DFT results

the gas-phase dissociative ionization e⁻ + GeMe3(O2CH) → GeMe2(O2CH) + CH3⁺ + 2 e⁻ was studied in B2GP-PLYP-D3(BJ)//ωB97X-D3(BJ) (remark: not checked against measurements), where its thermochemical threshold energy at 0 K equals 13.23 eV.
Within r2SCAN-D4//ωB97X-D3(BJ), the gas-phase dissociative electron attachment e⁻ + GaH3(OMe2) → GaH2(OMe2)⁻ (as loosely held pieces) + H (remark: not checked against measurements) is found to have a thermochemical threshold energy at 0 K of 2.64 eV.